At the HSE level, the Y–vacancy complex (Y_Al–V_Al) in wurtzite aluminum nitride (P63mc) (charge -1, spin 1, about Cs symmetry, nucleus: N with 2 Al at 1.78 to 1.79 Å and 1 Y at 2.10 Å, 3.16 Å from the atom with the most spin) shows a ¹⁴N Fermi contact hyperfine constant of 11.0 MHz, a ¹⁴N dipolar HFCC A_dip (A∥ = A_iso + 2A_dip) of 5.26 MHz, a Voronoi spin population of the atom of 0.232 electrons, a s contribution to the site's PAW-sphere spin magnetisation of 0.010 electrons and an atomic p spin population ρ_p (PAW sphere) of 0.156 electrons.